Hf3NbN4 (C2/m), -1.2% biaxial strain in the (010) plane / PBEsol / distance from nitrogen to the furthest atom in its first coordination sphere 2.260 angstrom / strain perpendicular to the (010) plane 0.829 %
InAlN2 (Pna21), -1% uniaxial strain along [010] / r²SCAN / distance from nitrogen to the furthest atom in its first coordination sphere 1.902 angstrom / mean ε_trans 0.283 %
Hf2TiCrN4 (P2/m), +0.5% biaxial strain in the (100) plane / PBE / distance from nitrogen to the furthest atom in its first coordination sphere 2.237 angstrom / strain perpendicular to the (100) plane -0.387 %
Si5GeN8 (Cc), -0.8% uniaxial strain along [100] / r²SCAN / distance from nitrogen to the furthest atom in its first coordination sphere 1.841 angstrom / mean ε_trans 0.190 %